Simulation summary

amorphous Ga-Zn-O with Ga:Zn = 5:1, Ga atom (bonded to 4 O; 3.61 Å from the defect) at an O vacancy holding one H (charge -1; as H on metal; the missing O was bonded to 3 Ga; nearest metals Ga at 1.6 Å, Ga at 2.1 Å, Ga at 2.2 Å, Zn at 3.2 Å and Ga at 3.6 Å)
functional: r²SCAN
remark: such values missed their lab check; a learned potential made the glass; metals trap two of the electrons
quadrupole coupling C_Q of ⁷¹Ga: -26.1 MHz
field-gradient asymmetry η: 0.33

amorphous Ga-Zn-O with Ga:Zn = 2:1, Ga atom (bonded to 4 O; 3.74 Å from the defect) at an O vacancy (charge +2; the missing O was bonded to 2 Ga and 1 Zn; nearest metals Ga at 1.9 Å, Ga at 2.0 Å, Zn at 2.0 Å, Zn at 3.2 Å and Ga at 3.3 Å)
functional: r²SCAN
remark: such values missed their lab check; a learned potential made the glass; includes a lasting rearrangement of the glass
quadrupole coupling C_Q of ⁷¹Ga: 12.1 MHz
field-gradient asymmetry η: 0.81

non-crystalline Ga2O3, Ga atom (bonded to 4 O; 3.64 Å from the defect) at an O vacancy holding one H (charge +1; as H on metal; the missing O was bonded to 3 Ga; nearest metals Ga at 1.9 Å, Ga at 2.2 Å, Ga at 2.2 Å, Ga at 3.2 Å and Ga at 3.4 Å)
functional: HSE06 on r2SCAN geometries
remark: such values missed their lab check; a learned potential made the glass
quadrupole coupling C_Q of ⁷¹Ga: -18.1 MHz